DFT results

crystal, symmetry, system, theory, remark, result
amorphous Ga-Zn oxide (Ga:Zn = 5:1), -, "O atom (neighbours Ga at 1.90 Å (which has 4 O), Ga at 1.90 Å (5 O), Ga at 2.12 Å (5 O), Zn at 2.14 Å (4 O); 3.09 Å from the defect) at an O vacancy (charge +2; the missing O was bonded to 3 Ga and 1 Zn; nearest metals Ga at 2.1 Å, Ga at 2.3 Å, Ga at 2.8 Å, Zn at 2.9 Å and Ga at 3.1 Å)", LAK on r²SCAN geometries, such values missed their lab check; a learned potential made the glass; includes a lasting rearrangement of the glass, ¹⁷O quadrupolar coupling constant C_Q 3.54 MHz; electric field gradient asymmetry parameter 0.55
hydroxylated α-quartz SiO2(0001) with 9.7 geminal silanols per nm², -, "etch step (*O)2Si(OH)2 + HF(g) → (*O)SiF(OH)2 + *OH (HF breaking the Si-O back bond, with a neighbouring group of the surface as the proton's relay), 1.44 nm^2 surface supercell", rev-vdW-DF2//r²SCAN+rVV10, r2SCAN+rVV10 missed its lab check on barriers; a higher saddle may lie on the way, "intrinsic barrier from the adsorbed state 1.79 eV; relative energy of the transition state, with the separated reactants as zero 1.25 eV; reverse barrier 0.66 eV"
substrate-free alpha-Al2O3 film (R-3c corundum) with (01-12) orientation and 8 layers of cations, -, "indexed with a = 4.8 Å, b = 4.8 Å, c = 13.0 Å, coverage of 1 NH3 per 24 Å² on each surface", one-shot HSE06 on r²SCAN+rVV10 orbitals and geometries, not checked against measurements; sensitive to the arrangement of H; the k-mesh can miss a band edge, Eea relative to the bulk conduction-band edge (mean of both sides) -2.58 eV
amorphous Si3N4 with 4.3 F and 4.3 NH per nm², -, "tetrakis(dimethylamido)hafnium adsorbed, 1.16 nm² cell", HSE06-D3(BJ)//r²SCAN+rVV10, not checked against measurements; one patch of a glass that a learned potential made; the slab has a lower form, "molecular E_ads, negative for exothermic adsorption -1.50 eV"
Cl_W defect 4.6 Å below the W(100) surface, -, -, rev-vdW-DF2, -, perpendicular height of chlorine measured from the outermost atoms of the clean surface -4.11 Å; displacement Δr of Cl from its nominal lattice site 0.53 Å; distance from the chlorine atom to its nearest tungsten neighbor 2.43 Å; net charge on chlorine (Bader partitioning) -0.74 e; largest host-lattice atomic displacement u_max 0.14 Å
GeSi3, P-4m2, "interstitial As, an ordered alloy", r²SCAN with HSE06 band edges, a lower state may be missing; this method missed its lab check, highest stable charge q 1 e; lowest value of q among the stable charge states -1 e
"Cl/Si(100)-(2×1) (1 ML, one Cl per dimer atom)", -, "Cl atom (bonded to Si of the surface; Cl-surface Si 2.07 Å) of reacted Cl2 (split into 2 × Cl (on Si)), areal coverage of 0.85 per square nanometer", PBEsol ΔSCF on r²SCAN+rVV10 geometries, not checked against measurements; other products may be lower, Cl 2p3/2 core-level shift (CLS) from Cl bonded to Cl in the free Cl2 molecule -3.07 eV
CH3OH* + Cl* → CH3O* + HCl* over Ir(111) at an Cl precoverage of 7.8 per nm², -, cell cross-section 1.03 nm^2, rev-vdW-DF2, "this method missed its lab check on clean surfaces' barriers; the barrier may be too high, as the path starts above the reactants' lowest state; the layer rearranges into a higher form than its reference, and a lower one may exist; the search may have missed a lower arrangement of the layer; it binds differently on the clean surface", "change in apparent activation energy relative to the clean surface, both measured from the gas phase 0.89 eV"
benzotriazole adsorbed on bare RuAl(110), -, associative (non-dissociative) adsorption at 1.00 nm⁻², r²SCAN+rVV10, this method missed its lab check, "energy of adsorption, negative when adsorption is favorable -2.74 eV"
gaseous Hf(SH)3, -, name: tris(sulfanyl)hafnium, ωB97M-V//ωB97X-D3(BJ), -, S 3p weight in the excess-electron MO of the rearranged anion 81 %; Hf 5d weight in the excess-electron MO of the rearranged anion 16 %; RMS radius of the excess-electron orbital in the rearranged anion 1.5 Å
amorphous InGaZnO4 generated with a cooling rate of 3 K/ps, -, "In atom (with a share of the trapped electrons; neighbours O at 2.15, 2.21, 2.22, 2.28 and 2.59 Å; nearest metal In at 2.96 Å; 1.9 Å from the defect) at an O vacancy (charge 0; the missing O was bonded to 2 In and 1 Zn; nearest metals In at 1.8 Å, In at 1.9 Å, Zn at 2.0 Å, Ga at 3.0 Å and Zn at 3.4 Å)", DFT (r2SCAN), not checked against measurements; a learned potential made the glass; with the core hole its sign may differ, "ΔEB(In 1s, initial state) with respect to the pristine-film In average 0.48 eV; change in the atom's initial-state In 1s binding energy on introducing the defect 0.39 eV"
tBuCOOH adsorbed on bare β-Mo2N(001), -, associative (non-dissociative) adsorption at 0.69 nm⁻², r²SCAN+rVV10, "the surface is metastable, as it has a lower form", surface deformation energy 0.33 eV; adsorbate strain energy (distortion/interaction analysis) 3.44 eV; interaction energy of the deformed adsorbate and surface -5.88 eV; nonlocal correlation contribution to the adsorption energy (dispersion) -0.62 eV
"amorphous mixed oxide of indium, gallium and zinc in the atomic proportions 1:2:1", -, "Ga atom (neighbours O at 1.82, 1.86, 1.89, 2.02 and 2.14 Å; nearest metal Zn at 3.01 Å), sample 3, generated by quenching, no defect introduced", r²SCAN ΔSCF, not checked against measurements; a learned potential made the glass, Ga 2p XPS binding energy shift vs. the mean over Ga atoms in the defect-free film 0.34 eV
(21-33) twinning boundary in Ru (hcp), -, -, r²SCAN + Landauer transport, this method missed its lab check, area-specific resistance 0.626 fΩ m²; 1 − T̄ (T̄ = mean electron transmission probability) 51.1 %; Landauer–Büttiker conductance per unit area 0.8160 ×10¹⁵ S/m²
(-111)-oriented monoclinic HfO2 after surface hydroxylation (2.3 × 10¹⁴ terminal and 2.3 × 10¹⁴ bridging OH groups/cm²), -, "surface Hf atom (bonded to 6 O, and to F of the adsorbate; 1.5 Å below the adsorbate-free surface's top heavy atom; one of 3 alike) beside the adsorbed product of the step O-H* + WF6 → O-WF5* + HF, areal coverage of 0.76 per square nanometer", r²SCAN ΔSCF on r²SCAN+rVV10 geometries, "its lab check passed, but had no case like this; its calibration, in a metal, may not carry over; the product may have lower forms; less sure for a transition metal in a compound", binding energy Eb of the hafnium 4f7/2 level with respect to the vacuum level of the surface without adsorbates (calibrated to one measured line) 21.62 eV
GaN, -, "Ni at an interstitial site (Ni_i), lowest-energy structure on the migration pathway", hybrid DFT (HSE06), a rival form or path lies close; the supercell may bias an open shell's anisotropy; not checked against measurements, "algebraically smallest eigenvalue of Pij, the elastic dipole tensor, in the +2 charge state with EF at the valence-band edge (positive if the crystal expands) 6.1 eV; intermediate principal value of the elastic dipole tensor (positive = expansive) for charge state +2, Fermi level at the VBM 15.5 eV; largest principal value of the elastic dipole tensor in charge state +2 with the Fermi level at the VBM (positive for lattice expansion) 15.5 eV"